Computed values

Calculations on TiSi(001)/Si(111) interface with interstitial Cl (1.95×10¹⁴ per cm²) with HSE06 (remark: another sort of site lies lower; the contact is strongly strained; an idealized interface; the same calculation in r2SCAN failed its lab check) yield an interstitial energy in the silicon interior with respect to the main interface site of 0.95 eV, an energy at an interstitial site in the interface with respect to the main interfacial site of 0.00 eV, an energy of the Si-site substitutional defect in the first atomic layer on the TiSi side, relative to the primary interface site of -1.04 eV and an E(interstitial in TiSi bulk) − E(main interface site) of 2.00 eV.

Calculations on monoclinic ZrO2 [P21/c] with r²SCAN yield an e⁻ polaron eff. mass of 4.5 m₀.

With GW (G0W0 from r2SCAN), we obtain for LaCO [C2/m] a theoretical band gap Eg of 5.0 eV.

With r²SCAN, we obtain for CrFeGe [P-3m1] a Curie–Weiss θ of -359 K.

Calculations on Rh3IrAl4 [Pmmm] with r²SCAN yield an electric field gradient (EFG) Vzz at iridium nuclei of 3.14 ×10²¹ V/m², an asymmetry parameter η of the Ir EFG tensor of 0.47, an Ir quadrupolar coupling constant CQ (absolute value) of 62.0 MHz and a frequency of the uppermost Ir NQR line of 32.1 MHz.

With r2SCAN + spin-orbit coupling, we obtain for GaCrF5 [C2/c] a Cr orbital moment for magnetization along [−0.03 0 1] of -0.025 Bohr magnetons.

With r²SCAN, we obtain for SrAg2AsS4 [I222] an E_above_hull of 104 meV atom⁻¹, a cohesive energy of 3.42 eV atom⁻¹, a Fermi-level density of states of 0.07 per eV per atom and an unenhanced Sommerfeld coefficient γ of 1.28 mJ/(mol K²).

Calculations on mobile holes (h⁺) in InTe2Se [P21/m] with r2SCAN + spin-orbit coupling (remark: The undoped crystal's own electrons and holes change the coefficient by 10 μV/K or more up to 10²¹ per cm³ at 300 K, up to 10²¹ at 600 K and up to 10²¹ at 900 K, and the second set's often at heavier doping and lower temperature too. Those values, of which some even have their sign reversed, hang on the overlap, and on giving electrons and holes the same relaxation time. r2SCAN can close a real gap) yield an absolute Seebeck coefficient S(T = 900 K) at doping level N = 1e+18 cm⁻³ of -1 μV K⁻¹ and an absolute Seebeck coefficient S(T = 900 K) at doping level N = 1e+19 cm⁻³ of -1 μV K⁻¹.